Computed values

- rhombohedral InGaZnO<sub>4</sub> (R3m) with Ce substituting for 11.1% of the Ga (1.4×10²¹ dopants per cm³), crystal with Ga and Zn in separate layers, periodic array of neutral dopants, at the undoped r2SCAN lattice, site symmetry m: r²SCAN (remark: not checked against measurements; the cell's shape limits the site symmetry) mean nearest-neighbour distance of cerium 2.195 angstrom, shortest Ce nearest-neighbor distance 2.174 angstrom, longest Ce nearest-neighbor bond length 2.225 angstrom, Ce off-center displacement 0.08 angstrom, average distance from the original host atom to its nearest neighbors before substitution 1.932 angstrom